Computed values

gaseous Co(acac)(CO)⁺, quartet, cation of: (acetylacetonato)(carbonyl)cobalt
functional: r2SCAN-D4//ωB97X-D3(BJ)
Eel(doublet) − Eel(quartet): 0.11 eV